First-principles data

C3H7O8Yb [P-1]; r²SCAN+rVV10; average Bader volume per Yb atom 11.8 Å^3; average Bader volume per H atom 3.4 Å^3; average Bader volume per C atom 5.7 Å^3; average Bader volume per O atom 16.0 Å^3
Sr2NiIrZn6 [R-3m]; r2SCAN; average Bader volume per Sr atom 20.4 Å^3; average Bader volume per Ni atom 16.6 Å^3; average Bader volume per Ir atom 28.2 Å^3; average Bader volume per Zn atom 19.4 Å^3
Zr3CBi [Cmmm]; r2SCAN; average Bader volume per Zr atom 16.9 Å^3; average Bader volume per C atom 15.8 Å^3; average Bader volume per Bi atom 34.1 Å^3
Ca3LaSn12 [P4/mmm]; r2SCAN; average Bader volume per Ca atom 14.4 Å^3; average Bader volume per La atom 23.1 Å^3; average Bader volume per Sn atom 30.3 Å^3
Pd2CoSe4 [C2/m]; r2SCAN; average Bader volume per Co atom 10.7 Å^3; average Bader volume per Pd atom 16.0 Å^3; average Bader volume per Se atom 21.4 Å^3
In2Mg3Ca [C2/m]; r2SCAN; average Bader volume per Ca atom 16.1 Å^3; average Bader volume per Mg atom 11.2 Å^3; average Bader volume per In atom 50.7 Å^3
Y4Mg [I4/mmm]; r2SCAN; average Bader volume per Y atom 29.7 Å^3; average Bader volume per Mg atom 32.2 Å^3
BaYPd8B2 [P6/mmm]; r2SCAN; average Bader volume per Ba atom 23.5 Å^3; average Bader volume per Y atom 15.3 Å^3; average Bader volume per Pd atom 18.3 Å^3; average Bader volume per B atom 7.2 Å^3
Ga3MoMg2 [Cmcm]; r2SCAN; average Bader volume per Mg atom 6.8 Å^3; average Bader volume per Mo atom 24.7 Å^3; average Bader volume per Ga atom 22.2 Å^3
YPtB4 [I4/mmm]; r2SCAN; average Bader volume per Y atom 13.6 Å^3; average Bader volume per Pt atom 18.3 Å^3; average Bader volume per B atom 8.7 Å^3
Cd2Sc2C [R-3m]; r2SCAN; average Bader volume per Sc atom 11.6 Å^3; average Bader volume per Cd atom 27.1 Å^3; average Bader volume per C atom 17.6 Å^3
CsKZnSn [P21/m]; r2SCAN; average Bader volume per Cs atom 43.3 Å^3; average Bader volume per K atom 25.6 Å^3; average Bader volume per Zn atom 29.0 Å^3; average Bader volume per Sn atom 58.8 Å^3
OsRuAcSi2 [I-4m2]; r2SCAN; average Bader volume per Ac atom 23.3 Å^3; average Bader volume per Ru atom 19.4 Å^3; average Bader volume per Os atom 22.8 Å^3; average Bader volume per Si atom 14.8 Å^3
TiTlCsSe3 [C2/m]; r²SCAN+rVV10; average Bader volume per Cs atom 38.9 Å^3; average Bader volume per Tl atom 33.9 Å^3; average Bader volume per Ti atom 11.1 Å^3; average Bader volume per Se atom 40.2 Å^3
C29H35NO6 [P1]; r²SCAN+rVV10; average Bader volume per C atom 9.4 Å^3; average Bader volume per H atom 6.7 Å^3; average Bader volume per O atom 15.3 Å^3; average Bader volume per N atom 10.8 Å^3
UK4O5 [P-1]; r2SCAN; average Bader volume per K atom 19.9 Å^3; average Bader volume per U atom 14.7 Å^3; average Bader volume per O atom 17.0 Å^3